| compound | system | method | remark | result |
|---|---|---|---|---|
| amorphous gallium-zinc oxide (5:1 Ga:Zn) | Zn atom (bonded to 6 O at 1.95 to 2.39 Å), defect-free quenched configuration #5 | HSE06 on r2SCAN geometries | such values missed their lab check; a learned potential made the glass | ⁶⁷Zn quadrupolar coupling constant C_Q 13.1 MHz |
| CH₃CH₂I(ads) → C₂H₅(ads) + I(ads) on Ru(0001) with 1.3 nm⁻² of preadsorbed hexafluoroacetylacetonate | 1.59 nm² cell, hfac: hexafluoroacetylacetonate | RPBE//rev-vdW-DF2 | further bonds break past the saddle | activation energy (Ea) relative to the adsorbed reactant state 0.26 eV; ETS − E(separately adsorbed products) 1.36 eV |
| SiClCH3 adsorbed on Ni/Si-terminated NiSi(010) (axes b < a < c) | - | r2SCAN+rVV10//rev-vdW-DF2 | the same calculation in rev-vdW-DF2 missed its lab check | formation energy (gas-phase reference states: CH₄, SiH₄, HCl, H₂) -2.04 eV |
| amorphous Ga₂O₃ | Ga atom (bonded to 4 O at 1.83 to 1.87 Å), defect-free quenched configuration #5 | r2SCAN meta-GGA | such values missed their lab check; a learned potential made the glass | ⁷¹Ga quadrupolar coupling constant C_Q -18.5 MHz; EFG asymmetry parameter η 0.52 |